A Ga atom (neighbours O at 1.86, 1.92, 1.93 and 2.15 Å; H at 1.54 Å; nearest metal Ga at 3.04 Å; 1.54 Å from the defect) at interstitial H (charge -1; as H on metal; nearest metals Ga at 1.5 Å, Ga at 2.3 Å, Ga at 2.9 Å, Ga at 3.3 Å and In at 3.4 Å) in In-Ga-O in the amorphous phase (In:Ga at. ratio 1:5) was studied in r²SCAN (remark: not checked against measurements; a learned potential made the glass; usually not the lowest form at this charge; without the cell's charged background, about 0.2 eV higher per unit of positive charge; with the core hole its sign may differ), where its Ga 1s binding energy shift without final-state effects, relative to the Ga average in the defect-free film equals -0.37 eV and its initial-state Ga 1s core-level shift (CLS) from the same atom's binding energy in the pristine structure equals -0.51 eV.